Within PBE with spin-orbit coupling, by independent particles and with the shift to HSE06's gap, Pb<sub>2</sub>OF<sub>2</sub> (Pnma) (gap: HSE06, wavelength: 589, thickness: 500) is found to have an IPA optical dielectric constant including spin-orbit interaction of 4.50.

Mg<sub>3</sub>Be<sub>2</sub>Te<sub>5</sub> (Cmc2<sub>1</sub>) (gap: HSE06, wavelength: 589, thickness: 500) was studied in PBE with spin-orbit coupling, by independent particles and with the shift to HSE06's gap, where its IPA optical dielectric constant including spin-orbit interaction equals 6.14.